Calculated properties

Q: What does HSE06 with spin–orbit coupling give for tetragonal Bi2OS2 (P4/nmm, No. 129)?
A: The intrinsic Seebeck coefficient at 300 K with DOS scattering is -266 μV K⁻¹, the intrinsic Seebeck coefficient at 600 K with DOS scattering is -119 μV K⁻¹ and the intrinsic Seebeck coefficient at 900 K with DOS scattering is -81 μV K⁻¹.